Calculated properties

Crystal & Space group & System & Theory & Result \\
\hline
Sc6AsP4Bi & C2/m & on the lattice of Y6AsP4Bi & r2SCAN & nearest-neighbor distance averaged over all atoms 2.791 Å; ⟨d⟩ from the Sc site to its 6 NNs 2.911 Å \\
YIrH6 & R-3m & - & PET-OMat-S (machine-learned potential) & softest optical mode frequency at q = 0 (negative if unstable) -60.87 cm-1 \\